DFT results

Crystal & Space group & Functional & Remark & Energy relative to the P-4m2 structure [meV/atom] \\
\hline
M'-yttrium orthotantalate & - & PBE & doubtful: it includes the strain energy of another functional's geometry & -253.2 \\
ZnCdTe2 & I-42d & MACE-MPA-0 (machine-learned potential) & - & -7.41 \\
GeZrO$_{4}$ & P2$_{1}$/c, No. 14 & LAK & doubtful: it includes the strain energy of another functional's geometry & -184.3 \\
M-type lutetium orthotantalate & - & WC & - & -159.2 \\
AlTaO$_{4}$ (aluminum orthotantalate) & P2/c, No. 13 & SevenNet-0 (machine-learned potential) & - & -234.3 \\
ordered Hf$_{0.5}$Ti$_{0.5}$O$_{2}$ & P2$_{1}$/c, No. 14 & AM05 & doubtful: it includes the strain energy of another functional's geometry & -80.62 \\
ordered Hf$_{0.5}$Zr$_{0.5}$S$_{2}$ & Cmmm, No. 65 & PBEsol & - & -88.85 \\
ordered CdSe$_{0.5}$Te$_{0.5}$ & P3m1, No. 156 & SCAN & doubtful: it includes the strain energy of another functional's geometry & 6.08 \\